First-principles data

Compound & Case & Functional & Remark & X-ray absorption cross-section σ at O K-edge peak 1 of 2 [Mb] & X-ray absorption cross-section σ at the 2nd of 2 O K-edge peaks [Mb] \\
\hline
melt-quenched amorphous InGaZnO$_4$ (quench rate 270 K/ps) & mean spectrum of 8 random O atoms, defect-free, quenched sample 8, 1 eV broadening, energy scale calibrated to ZnO's measured peak & r²SCAN with half a core hole & not checked against measurements; a learned potential made the glass & 0.98 & 0.94 \\